DFT (r2SCAN) gives chalcopyrite CuBSe<sub>2</sub> in I-42d an incompressibility of 98 GPa. DFT-PBEsol gives Na<sub>2</sub>LiWO<sub>3</sub>F<sub>3</sub> in R3 an incompressibility of 50 GPa. PET-MAD-S 1.6 (machine-learned potential) predicts that B<sub>3</sub>N<sub>2</sub>P in Imm2 has an incompressibility of 256 GPa. DFT-PBEsol gives WMo<sub>2</sub>AlC<sub>2</sub> (tungsten molybdenum aluminum carbide) in P6<sub>3</sub>/mmc an incompressibility of 239 GPa. DFT-PBEsol predicts that MgSnPAs in R3m has an incompressibility of 50 GPa. DFT-PBEsol predicts that Ni<sub>2</sub>Si<sub>3</sub> (nickel silicide) in P6<sub>3</sub>/mmc has an incompressibility of 172 GPa. DFT-PBEsol predicts that CaAgO<sub>2</sub> (calcium silver oxide) in C2/m has an incompressibility of 104 GPa. DFT-PBEsol predicts that LaYPtGe (lanthanum yttrium platinum germanide) in Amm2 has an incompressibility of 86 GPa. MACE-MPA-0 (machine-learned potential) gives the Ta-W-Co compound Ta<sub>3</sub>WCo<sub>2</sub> in Fmm2 an incompressibility of 266 GPa. hybrid DFT (HSE06) gives Ga2BAlN3As in Pm an incompressibility of 175 GPa. DFT-PBEsol gives KNaO6At2 in R3 an incompressibility of 49 GPa. PET-MAD-S 1.6 (machine-learned potential) gives the Sc-Ir-Ag compound ScIrAg<sub>6</sub> in Fm-3m an incompressibility of 122 GPa.